Simulation summary

| compound | case | theory | result |
|---|---|---|---|
| gaseous InCl(OtBu) | name: (tert-butoxo)chloroindium | ωB97X-D3(BJ) | distance between In and Cl 2.347 Å; distance between In and O 1.999 Å; angle subtended at In by Cl and O 113 deg |
| TS of the protolysis InCl3(g) + HI(g) → InCl2I(g) + HCl(g) | on the S = 0 spin surface | ωB97X-D3(BJ) | d(In–Cl) of the breaking bond 2.44 Å; Mayer bond order of the breaking In–Cl bond 0.68; d(H–I) of the breaking bond 1.79 Å; Mayer bond order of the breaking H–I bond 0.62; forming In–I bond length 2.80 Å; Mayer bond order of the incipient In···I bond 0.59 |
| gaseous [InCl2(NEt2)]2 | - | PBE0-D3(BJ) | distance from the central In to the ligand Cl atom 2.337 Å; distance from the central In to the ligand N atom 2.196 Å; intrinsic atomic orbital charge on the central In 0.96 e; atoms-in-molecules (AIM) charge of the central In atom 1.64 e; central atom–central atom distance 3.173 Å |
| pre-reactive complex for gas-phase ligand exchange between InCl3 and Al(CH3)3 to form In(CH3)Cl2 and Al(CH3)2Cl | in the singlet electronic state | ωB97X-D3(BJ) | In-Cl bond length (bond that breaks during the reaction) 2.31 Å; Mayer bond order of the In–Cl bond broken in the reaction 1.00; Al-C bond length (bond that breaks during the reaction) 1.99 Å; Mayer bond order of the Al–C bond broken in the reaction 0.91; d(In–C) for the bond formed by the reaction 2.54 Å; Mayer bond order of the new In–C bond made by the reaction 0.40 |